Al$_{4}$CoFe [P4/mmm] | r²SCAN | formation energy: -0.3 eV atom⁻¹
ThCo3 [R-3m] | r²SCAN | formation energy: 0.0 eV atom⁻¹
Sr$_{2}$GeS$_{4}$ [Ama2] | r²SCAN | formation energy: -1.6 eV atom⁻¹
ZrAg$_{2}$TeO$_{6}$ [R$\bar{3}$] | r²SCAN | formation energy: -1.6 eV atom⁻¹
Sc$_{5}$KSe$_{8}$ [C2/m] | r2SCAN+rVV10 | formation energy: -1.9 eV atom⁻¹
TiSe$_{3}$ [P2$_{1}$/m] | vdW-DF3-opt2 | formation energy: -0.9 eV atom⁻¹
K2NiF4-type ZrBa$_{2}$O$_{4}$ | r²SCAN | formation energy: -3.4 eV atom⁻¹
Mg2In7 [C2/m] | r²SCAN | formation energy: -0.1 eV atom⁻¹
SmCrO4 [I41/amd] | r²SCAN | formation energy: -2.8 eV atom⁻¹
LuLa$_{2}$Se$_{3}$ [P$\bar{3}$m1] | r²SCAN | formation energy: -2.1 eV atom⁻¹
MoPd7 [Fm-3m] | r²SCAN | formation energy: 0.0 eV atom⁻¹
Ge3Te4 [R-3m], no spin | r2SCAN+rVV10 | formation energy: 0.0 eV atom⁻¹
Li2SnSiS4 [Cm] | r2SCANh | formation energy: -1.0 eV atom⁻¹
CaNa$_{6}$Br$_{8}$ [Fm$\bar{3}$m] | HSE | formation energy: -1.8 eV atom⁻¹
Ru$_{2}$CaAs$_{2}$ [I4/mmm] | r2SCAN+rVV10 | formation energy: -0.7 eV atom⁻¹
MoSc$_{2}$O$_{6}$ [P321] | PBE0 | formation energy: -2.9 eV atom⁻¹
In$_{3}$Cu$_{3}$O$_{8}$ [P2$_{1}$/c] | r2SCAN+rVV10 | formation energy: -1.3 eV atom⁻¹
ZnSr$_{3}$Li$_{3}$ [Imm2] | r²SCAN | formation energy: 0.0 eV atom⁻¹
ScGeSi [Cmcm] | r²SCAN | formation energy: -0.5 eV atom⁻¹
Dy2(CN2)NBr [Cmmm] | r2SCAN+rVV10 | formation energy: -1.6 eV atom⁻¹
Al$_{7}$Cu$_{16}$Er$_{6}$ [Fm$\bar{3}$m] | r²SCAN | formation energy: -0.4 eV atom⁻¹
In$_{3}$Sr$_{4}$Ge [Amm2] | r²SCAN | formation energy: -0.6 eV atom⁻¹
Ag$_{2}$GeSeS$_{2}$ [Cmc2$_{1}$] | r²SCAN | formation energy: -0.3 eV atom⁻¹
AlNi$_{3}$Sc$_{3}$ [Cmcm] | r²SCAN | formation energy: -0.5 eV atom⁻¹